Computed values

Task: estimate the PET-OMat-S (machine-learned potential) result for PdErAs₂ (P4/nmm) (remark: not the ground state).
Answer: ΔEf -0.85 eV atom⁻¹

Task: estimate the PBEsol result for In₁₂NiCo (I4/mmm) ((110) biaxial strain, ε = -1.5%) (remark: doubtful).
Answer: total energy per atom referenced to zero strain 3.313 meV/atom

Task: estimate the HSE06 result for PbSnCaSrTe₄ (P2/m).
Answer: volume per atom 34.5 Å³ per atom

Task: estimate the HSE06 result for NbLa₂LiO₆ (P2₁/c) ([001] axis strained uniaxially by +1%).
Answer: calculated energy gap 5.14 eV